Simulation summary

[PBE] orthorhombic TiMo2RuN2 (Imm2, no. 44), (100) surface, 6.3 Å thick layer: vacuum work function = 4.07 eV